GGA-PBEsol run on Co₅Te₆, (10-11) film, about 11 Å thick finished: work function Φ = 4.57 eV
WC run on BaLaPd₂Ga₂, (11-20) film, about 9 Å thick, with Pb for the outermost Ga finished: work function Φ = 3.10 eV
v2-sregTM run on TiNi5Cu2 [I4/mmm], (100) surface, 3.6 Å film finished: work function Φ = 4.80 eV
r²SCAN+SOC run on Ag₄TeSe₅ (110) [I4/m, no. 87], 6.2 Å film finished: work function Φ = 5.33 eV
HSE06 hybrid DFT run on RhAl₂ (101̄0) [P6̄2m, no. 189], 12.3 Å film finished: work function Φ = 4.65 eV
HISS run on CaNbRh₂, (110) film, about 9 Å thick (on the ordered crystal's own axes), with Sr for the outermost Ca finished: work function Φ = 3.24 eV
r2SCAN meta-GGA run on Y₂CuGa, (110) film, about 7 Å thick, with Al for the outermost Ga finished: work function Φ = 3.78 eV
r2SCAN meta-GGA run on HfPd₄Al₃ (112̄0) [R3̄m, no. 166], 4.4 Å film finished: work function Φ = 4.53 eV
GGA-PBEsol run on CaMg₂Cu₂ (010) [Cmc2₁, no. 36], 9.0 Å film finished: work function Φ = 3.36 eV
GGA-PBEsol run on Ti₂WAl (110) [P4/mmm, no. 123], 4.6 Å film finished: work function Φ = 4.51 eV
HSE12s run on NiB₄ (112̄0) [R3̄m, no. 166], 5.8 Å film finished: work function Φ = 5.23 eV
GGA-PBEsol run on IrRhZnSn, (110) film, about 9 Å thick, with Pt for the outermost Ir finished: work function Φ = 4.88 eV